According to transition-state theory on rev-vdW-DF2//r2SCAN+rVV10, tetrakis(dimethylamido)hafnium adsorbed on a full inhibitor layer of trichloro(propyl)silane (bound by Si(nPr)Cl3 + H* → SiC3H7Cl2* + HCl; 2.5 per nm²), less one molecule per cell, on amorphous HfO2 with 6.7 OH/nm² (at a gas pressure of 10 Pa, in a 1.19 nm² simulation cell) (remark: not checked against measurements; one patch of a glass that a learned potential made; with estimated vibrations) has a log10 θeq of the intact molecule at 250 °C, neglecting reactions of -8.2.

At the transition-state theory on optB88-vdW//r2SCAN+rVV10 level, HfCl4 adsorbed on a full inhibitor layer of 3-hexyne (bound by hexyne + H* → C6H11*; 2.7 per nm²) on native oxide of molybdenum, modeled as amorphous MoO3 with 4.1 OH per nm² (at a gas pressure of 10 Pa, in a 1.46 nm² simulation cell) (remark: not checked against measurements; one patch of a glass that a learned potential made; with estimated vibrations) shows a log10 θeq of the intact molecule at 250 °C, neglecting reactions of -3.7.

At the transition-state theory on r2SCAN+rVV10 level, methoxytrimethylsilane adsorbed on amorphous Al2O3 with 7.2 OH/nm² (at a gas pressure of 10 Pa, in a 1.11 nm² simulation cell) (remark: not checked against measurements; one patch of a glass that a learned potential made; the slab has a lower form) shows a log10 θeq of the intact molecule at 250 °C, neglecting reactions of -4.5.

According to transition-state theory on r2SCAN+rVV10, tetrakis(dimethylamido)hafnium adsorbed on a full inhibitor layer of hexafluoroacetylacetone (enol) (bound by Hhfac → C5HO2F6* + ½ H2; 2.7 per nm²) on clean Cu(111) surface (at a gas pressure of 10 Pa, in a 1.48 nm² simulation cell) (remark: not checked against measurements; with estimated vibrations) has a log10 θeq of the intact molecule at 250 °C, neglecting reactions of -9.9.

At the transition-state theory on optB88-vdW//r2SCAN+rVV10 level, tetrakis(tert-butoxo)hafnium adsorbed on a full inhibitor layer of butanethiol (bound by BuSH → C4H9* + S* + ½ H2; 2.7 per nm²) on clean W(110) surface (at a gas pressure of 10 Pa, in a 1.48 nm² simulation cell) (remark: not checked against measurements; the inhibitors move aside, over an unknown barrier; with estimated vibrations) shows a log10 θeq of the intact molecule at 250 °C, neglecting reactions of -5.4.

According to transition-state theory on r2SCAN+rVV10, MoO2Cl2 adsorbed on a full inhibitor layer of acetic acid (bound by AcOH + NH2* → C2H3O2* + NH3; 4.3 per nm²), less one molecule per cell, on amorphous Si3N4 with 4.3×10¹⁴ cm⁻² NH2 and 4.3×10¹⁴ cm⁻² NH (at a gas pressure of 10 Pa, in a 1.16 nm² simulation cell) (remark: not checked against measurements; one patch of a glass that a learned potential made; the slab has a lower form; with estimated vibrations) has a log10 θeq of the intact molecule at 400 °C, neglecting reactions of -3.7.

According to transition-state theory on optB88-vdW//r2SCAN+rVV10, dichlorobis(cyclopentadienyl)hafnium adsorbed on a full inhibitor layer of butanethiol (bound by BuSH → C4H9S* + ½ H2; 5.7 per nm²) on clean Ru(0001) surface (at a gas pressure of 10 Pa, in a 1.57 nm² simulation cell) (remark: not checked against measurements; with estimated vibrations) has a log10 θeq of the intact molecule at 250 °C, neglecting reactions of -7.8.

At the transition-state theory on r2SCAN+rVV10 level, bis(ethylcyclopentadienyl)ruthenium adsorbed on a full inhibitor layer of ethanol (bound by EtOH + OH* → C2H5O* + H2O; 4.5 per nm²) on hydroxylated m-ZrO2(-111) with 4.5 bridging OH/nm² (at a gas pressure of 10 Pa, in a 1.33 nm² simulation cell) (remark: not checked against measurements; with estimated vibrations) shows a log10 θeq of the intact molecule at 250 °C, neglecting reactions of -8.1.

According to transition-state theory on optB88-vdW//r2SCAN+rVV10, MoOF4 adsorbed on AlN(0001) with 3/4 ML NH2 and 1/4 ML NH3 on the top-layer Al atoms (at a gas pressure of 10 Pa, in a 1.00 nm² simulation cell) (remark: not checked against measurements; includes a surface proton's move; the polar slab has an unscreened field) has a log10 θeq of the intact molecule at 250 °C, neglecting reactions of -5.1.

According to transition-state theory on rev-vdW-DF2//r2SCAN+rVV10, bis(ethylbenzene)molybdenum adsorbed on a full inhibitor layer of bis(dimethylamino)dimethylsilane (bound by SiMe2(NMe2)2 → SiC4H12N* + C2H6N*; 1.1 per nm²) on TiN (100), bare (at a gas pressure of 10 Pa, in a 1.78 nm² simulation cell) (remark: not checked against measurements; a structure isn't fully relaxed; with estimated vibrations) has a log10 θeq of the intact molecule at 250 °C, neglecting reactions of -9.1.

At the transition-state theory on HSE06-D3(BJ)//r2SCAN+rVV10 level, WCl5 adsorbed on amorphous SiO2 with 4.1 OH/nm² (at a gas pressure of 10 Pa, in a 1.45 nm² simulation cell) (remark: not checked against measurements; one patch of a glass that a learned potential made; the slab has a lower form) shows a log10 θeq of the intact molecule at 250 °C, neglecting reactions of -3.1.

At the transition-state theory on HSE06-D3(BJ)//r2SCAN+rVV10 level, bis(ethylcyclopentadienyl)ruthenium adsorbed on a full inhibitor layer of ethanol (bound by EtOH + OH* → C2H5O* + H2O; 4.7 per nm²) on amorphous Ta2O5 with 4.7 OH/nm² (at a gas pressure of 10 Pa, in a 1.27 nm² simulation cell) (remark: not checked against measurements; one patch of a glass that a learned potential made; the slab has a lower form; with estimated vibrations) shows a log10 θeq of the intact molecule at 250 °C, neglecting reactions of -8.5.